Computed values

Q: What does Boltzmann equation in r2SCAN give for Be2SnSiSb4 (I-4)?
A: The Wigner coherence term as a fraction of the total lattice thermal conductivity at room temperature (r2SCAN, Boltzmann transport) is 0.13 %, the ratio of maximum to minimum directional lattice thermal conductivity at room temperature from the Boltzmann transport equation with the r2SCAN functional is 1.18, the κ_lat along the lowest-conductivity axis (T = 300 K, BTE, r²SCAN) is 22.98 W/(m·K), the mean relative phonon linewidth at room temperature (r2SCAN) is 0.4 % and the mean phonon thermal conductivity at room temperature calculated with the r2SCAN functional is 25.75 W/(m·K).